Within r2SCAN-D4//ωB97X-D3(BJ), the gas-phase dissociative electron attachment e⁻ + BH(NEt2) → BH + NEt2⁻ (remark: not checked against measurements) is found to have a 0 K thermochemical threshold energy of 4.28 eV. the sublimation 1/2 Ga2(mmp)2(Me)4(s) → GaC7H17O2(g) (molecular crystal, space group P21/c, 2 formula units per primitive cell, hypothetical packing copied from the In analogue) was studied in rev-vdW-DF2 (remark: this method missed its lab check on differences between like compounds; this functional's sublimation energies depend on the pseudopotentials), where its energy of sublimation in the static-lattice approximation equals 125.5 kJ mol⁻¹ and its solid-to-gas enthalpy change at 298 K equals 119.2 kJ mol⁻¹. Within RPBE//rev-vdW-DF2, the reaction 2 MoOF4(g) + 2 NH3(g) → Mo(s) + MoO2F2(g) + N2(g) + 6 HF(g) (remark: this method missed its lab check, putting depositions too far uphill) is found to have a reaction energy without zero-point or thermal corrections of 3.42 eV, a reaction free energy at 200 °C with each gas at 1 bar of 0.55 eV, a reaction free energy at 300 °C with each gas at 1 bar of 0.00 eV and a reaction free energy at 400 °C with each gas at 1 bar of -0.55 eV. Within LAK + Boltzmann transport with a constant mean free path, monoclinic tantalum trisulfide (r2SCAN structure, axes b < a < c) (remark: not checked against measurements; without dispersion, so weakly bound layers or chains may lie too far apart) is found to have a transverse orbital magnetoresistance Δρ/ρ at Bλ = 100 T nm (averaged over three axes) of 2.3 %, a transverse orbital magnetoresistance Δρ/ρ at Bλ = 1000 T nm (averaged over three axes) of 140 %, an orbital LMR at B × MFP = 100 T nm (mean of three axes) of 0.70 % and an orbital LMR at B × MFP = 1000 T nm (mean of three axes) of 25 %. a Si dangling bond (backed by two Si and one O) near the interface of HfO2/nitrided SiO2 on Si(001) (0.4 Å into the Si from interface 4, the lower (001) face of Si against SiO2) was studied in r2SCAN (remark: one site in one model; shallow levels aren't counted), where its thermodynamically stable charge state across the entire band gap of Si equals 0.00 e. The reaction O-H* + Ti(NMe2)4 → O-Ti(NMe2)3* + HNMe2 (Ti(NMe2)4 = tetrakis(dimethylamido)titanium) at a full inhibitor layer of (dimethylamino)trimethylsilane (bound by SiMe3(NMe2) + H* → SiC3H9* + C2H7N; 3.4 per nm²), less one molecule per cell, on a-TiO2 with a surface OH coverage of 4.1 per nm² (1.46 nm² cell, gas at 10 Pa) was studied in transition-state theory on rev-vdW-DF2//r2SCAN+rVV10 (remark: not checked against measurements; one patch of a glass that a learned potential made; with estimated vibrations), where its base-10 logarithm of the unimolecular rate constant from the adsorbed state in s⁻¹ at 250 °C equals 11.5, its log10(k_rev/s⁻¹) at 250 °C equals 10.4 and its log10 of the reactive sticking probability at 250 °C equals -1.5. The reaction O-HfI3* + H2O + H2O → O-HfI2(OH)* + HI + H2O (co-reactant's ligand exchange; following O-H* + HfI4 → O-HfI3* + HI; the grafted Hf is bonded to one O and one OH of the surface) on hydroxylated α-cristobalite SiO2(101) with 4.9 single silanols per nm² (1.63 nm² cell) was studied in rev-vdW-DF2//r2SCAN+rVV10 (remark: r2SCAN+rVV10 missed its lab check on barriers; the saddle covers only part of the step; the saddle may be that of another motion), where its Ea from the adsorbed state equals 0.95 eV, its TS energy vs. separated reactants equals -0.69 eV and its overall energy barrier including desorption (largest rise from any state to a later one) equals 1.67 eV. Within r2SCAN+rVV10//rev-vdW-DF2, the reaction Co(tmeda)Cl2* + Al(CH3)2* → Co(tmeda)Cl* + Al(CH3)2Cl* on Al/Co-terminated CoAl(110) (tmeda: tetramethylethylenediamine) (remark: the same calculation in rev-vdW-DF2 missed its lab check; the energy of spin polarization is rev-vdW-DF2's; may be too high, as its change with spin is borrowed; only an estimate, as no saddle converged; the slab's lower magnetic state isn't used; the top lies below the separated reactants or products) is found to have an activation barrier with respect to the separately adsorbed reactants of -0.02 eV. Within ωB97M-V//r2SCAN+rVV10, aniline adsorbed on Si(100)-(2×1), with one NH2 and one H on each dimer, and every NH2 on the same side of the row (coverage 0.85 per nm², intact) (remark: not checked against measurements) is found to have an adsorption energy (negative if bound) of -0.68 eV. a single chlorine atom on a suspended graphene membrane with one carbon atom missing was studied in rev-vdW-DF2 on r2SCAN+rVV10 geometries (remark: barely checked against measurements), where its BE at the most stable site (vs. gas-phase atom, positive if bound) equals 3.29 eV and its energy relative to ½ Cl2 (at its deepest site) equals -1.88 eV. Within r2SCAN+rVV10, an unsupported (001) nanosheet comprising 4 cationic layers of m-HfO2 (P21/c) (bare) (remark: not checked against measurements) is found to have a cation interlayer distance d_1,2, counted from the surface and averaged over the two sides of the slab of 2.640 Å and a cation interlayer distance d_2,3, counted from the surface and averaged over the two sides of the slab of 2.643 Å. Within PBEsol + a Boltzmann size-effect model, CsCl-type LuPd (Pm-3m, #221) (averaged over orientations, single crystal with fully diffuse surfaces) (remark: not checked against measurements; its bulk resistivity comes from a calculation that missed its lab check; the phonons aren't converged) is found to have a thin-film resistivity at 295 K and 5 nm thickness of 16.3 μΩ·cm, a thin-film resistivity at 295 K and 10 nm thickness of 12.1 μΩ·cm, a thin-film resistivity at 295 K and 20 nm thickness of 9.90 μΩ·cm and a thin-film resistivity at 295 K and 50 nm thickness of 8.64 μΩ·cm. Within HSE06 ΔSCF on r2SCAN+rVV10 geometries, a C atom (bonded to H and 2 C; one of 3 alike) of intact adsorbed MgCp2 on β-Si3N4(0001) (6.0 NH2/nm², 6.0 NH/nm²) (coverage 0.67 per nm²) (remark: not checked against measurements; partly dissociated, with a bond stretched by over 18%) is found to have a ΔBE(C 1s) vs. C bonded to H, 2 C and Mg in MgCp2(g) of -2.45 eV. Within B2GP-PLYP-D3(BJ)//ωB97X-D3(BJ), the dissociation of gaseous MoBr2(CO)3 into MoBr2(CO)2 and CO (remark: not checked against measurements; a ground state's spin is unsure) is found to have a bond dissociation energy at 0 K of 1.19 eV. Within r2SCAN+rVV10, a pseudomorphic Pt film on Ir(111) (1 monolayer) is found to have a work function (WF) of 5.68 eV, a nearest-neighbor distance from the first layer to substrate Ir of 2.78 Å, a Bader partial charge per atom in the first layer of -0.10 e, a magnitude of the Hirshfeld spin population N↑ − N↓ per atom in the top layer of 0.00 μB and a surface d-band center vs. EF, top layer of -2.75 eV. the gas-phase ligand exchange Pt(CH3)2(cod) + SiH2Cl2 → Pt(CH3)(cod)Cl + SiH2ClCH3 (cod: 1,5-cyclooctadiene) was studied in transition-state theory with Eckart tunneling on PW6B95-D3(BJ)//ωB97X-D3(BJ) (remark: not checked against measurements; part of the path wasn't followed, so the barrier may be higher), where its base-10 logarithm of the limiting high-pressure rate constant k∞ in cm³ molecule⁻¹ s⁻¹ at 100 °C equals -31.1, its base-10 logarithm of the limiting high-pressure rate constant k∞ in cm³ molecule⁻¹ s⁻¹ at 200 °C equals -28.0, its base-10 logarithm of the limiting high-pressure rate constant k∞ in cm³ molecule⁻¹ s⁻¹ at 300 °C equals -25.9 and its base-10 logarithm of the limiting high-pressure rate constant k∞ in cm³ molecule⁻¹ s⁻¹ at 400 °C equals -24.4.